DFT-r2SCAN predicts that tetragonal ordered W0.5Mo0.5Al (P4mm, tetragonal) (remark: metallic, and in good metals electrons carry most of the heat) has an electronic part of the thermal conductivity at room temperature derived from the electrical resistivity via the W–F law of 52 W m⁻¹ K⁻¹, a B/G of 1.57, a longitudinal speed of sound of 6.21 km/s, a speed of sound (transverse waves) of 3.65 km/s, a Debye-averaged speed of sound of 4.04 km/s, a Debye temperature TD of 485 K and an amorphous limit of the lattice thermal conductivity of 1.2 W m⁻¹ K⁻¹. DFT-r2SCAN predicts that hexagonal HoIrSn (P-62m, hexagonal) (remark: metallic, and in good metals electrons carry most of the heat) has an electronic part of the thermal conductivity at room temperature derived from the electrical resistivity via the W–F law of 13 W m⁻¹ K⁻¹, a B/G of 2.85, a longitudinal speed of sound of 3.92 km/s, a speed of sound (transverse waves) of 1.92 km/s, a Debye-averaged speed of sound of 2.15 km/s, a Debye temperature TD of 233 K and an amorphous limit of the lattice thermal conductivity of 0.57 W m⁻¹ K⁻¹.